KMg2InCl6 in P4/mmm | r2SCAN+rVV10 | heat of formation -2.0 eV atom⁻¹
CaAu in No. 221, (111) surface plane | PBE | vacuum work function 3.0 eV